First-principles data

Calculations on orthorhombic YCoSn (space group Pnma) with r2SCAN meta-GGA yield a saturation magnetization of 0.00 T, a magnitude of the spin polarisation P at the Fermi energy of 0.0 % and an energy by which FM order is favored over the best competing order of -55 meV per magnetic atom.

Calculations on monoclinic Fe<sub>4</sub>O<sub>5</sub> (space group C2/m) with r²SCAN+U yield a saturation magnetization of 0.00 T and an energy by which FM order is favored over the best competing order of -126 meV per magnetic atom.

Calculations on cubic LiScNi<sub>6</sub>C<sub>2</sub> (space group Fm-3m) with DFT (PBE) yield a saturation magnetization of 0.07 T, a magnitude of the spin polarisation P at the Fermi energy of 49 % and an energy by which FM order is favored over the best competing order of 1 meV per magnetic atom.

When ThCo5 (P6/mmm) is measured, the saturation moment per atom is 0.783 μB (0 K). Calculations on CaCu5-type ThCo<sub>5</sub> with r2SCAN meta-GGA yield a saturation magnetization of 0.96 T and a magnitude of the spin polarisation P at the Fermi energy of 72 %.

With r2SCAN meta-GGA, we obtain for Sr2MnZrO6 (space group Fm-3m) a saturation magnetization of 0.00 T.

Calculations on MnCrO2(OH)2 (space group Fdd2) with r²SCAN+U yield a saturation magnetization of 0.18 T and an energy by which FM order is favored over the best competing order of -26 meV per magnetic atom.

Calculations on orthorhombic LiCrSiO<sub>4</sub> (space group Imma) with r²SCAN+U yield a saturation magnetization of 0.00 T and an energy by which FM order is favored over the best competing order of -49 meV per magnetic atom.

With r²SCAN+rVV10, we obtain for cubic Cs<sub>2</sub>NaAgCl<sub>6</sub> (space group Fm-3m) a saturation magnetization of 0.00 T.